First-principles data

- 2H-TaLiSe2: r2SCAN enthalpy of formation -1.1 eV/atom
- tetragonal Cu2RbO2F (I41md): r2SCAN V/N 15 Å³ per atom
- trigonal Rb2SF6 (P-3m1): r2SCAN calculated band-gap energy 3.9 eV
- monoclinic NSe2Cl3 (P21/c): r2SCAN+D4 enthalpy of formation -0.1 eV/atom
- MnO2 (Pnnm), transition: Néel: r2SCAN+U fit to orders, Monte Carlo T_N (fit to magnetic configurations) 119 K [measured: MnO2 (β (rutile), P42/mnm): Néel temperature 93 K (helical order)]
- Mn5RuO8 (C2/m): r2SCAN enthalpy of formation -1.9 eV/atom
- Zr3Bi2Te (P63/mmc), no spin: r2SCAN bulk elastic modulus 85 GPa
- monoclinic Co3NaO6 (C2/m): r2SCAN+U highest magnetic moment on any atom 1.04 μ_B, spontaneous magnetization 0.00 T, lowest energy among non-FM spin configurations, referenced to FM -18 meV per magnetic atom
- tetragonal Os2BaNaO6 (P4/mmm): r2SCAN enthalpy of formation -1.6 eV/atom
- orthorhombic MoSbCl8 (Immm): r2SCAN+U+rVV10 enthalpy of formation -0.9 eV/atom
- LiIn2SbO6 (P21): r2SCAN magnetization M 0.0 μB per atom
- tetragonal Ra2TlBr5 (I4/mcm): r2SCAN+rVV10 magnetization M 0.0 μB per atom